First-principles data

| formula | system | functional | remark | result |
|---|---|---|---|---|
| Si–Si bond scission by OH⁻ in water for the silicon model cluster SiF3–SiH2SiH3 | 3 additional explicit H₂O, etchant at 1 mol L⁻¹, associative reaction path | PBE0-D3(BJ)/SMD//B3LYP-D4 | this method missed its lab check; in ωB97M-V/SMD it lies below a neighboring minimum, so is no barrier from that side | Gibbs energy of the second transition state relative to the separated reactants (2 H transfers, 25 °C) 11.3 kJ/mol |
| hexagonal La2O3, clean (0001) surface | ordered monolayer of the phosphonic acid C6H7O3P (R-PO(OH)2 → RPO3H* + H*, R = phenyl, H* on a surface anion), 3.74 molecules/nm², 2 per cell | rev-vdW-DF2 | protons moved, so the layer isn't quite the equation's product; includes a rearrangement of the surface | mean number of bonds to the surface 6 per molecule; mean bond length from the molecule's O to the surface's La 2.63 Å |
| the aqueous oxidation of the Si-Si bond of SiH2-Si on an edge of a ten-atom cage cut from silicon and capped with H, as on a (100) face (a cluster model of silicon) by H2O2 with HCl | 3 further explicit waters, etchant at 1 mol/L, its parts already together, one-step oxidation | r²SCAN-D4/SMD//B3LYP-D4 | this method missed its lab check; another saddle is lower in this method | Gibbs energy barrier at 25 °C (largest rise from the reactants or any minimum reached first) 102.2 kJ/mol; log10 of the Eyring rate per bond in s⁻¹ (25 °C, 1 mol/L of preassociated etchant) -5.1 |
| amorphous gallium zinc oxide with an atomic Ga:Zn ratio of 1:1 | O atom (neighbours Zn at 1.89 Å (which has 4 O), Zn at 1.90 Å (4 O), Zn at 1.91 Å (4 O)), undefected host, quenched structure no. 3, broadening width 1 eV, energies corrected to reproduce the experimental peak in ZnO | LAK with a full core hole on r²SCAN geometries | such values missed their lab check; a learned potential made the glass | onset of the O K-edge absorption (where the cross-section reaches 0.25 Mb) 531.59 eV; centroid of the O K-edge absorption (over 528 to 548 eV) 538.38 eV; peak energy of the O K-edge absorption (1st of 4 peaks) 533.2 eV; peak energy of the O K-edge absorption (2nd of 4 peaks) 534.9 eV; peak energy of the O K-edge absorption (3rd of 4 peaks) 540.1 eV; peak energy of the O K-edge absorption (4th of 4 peaks) 545.8 eV |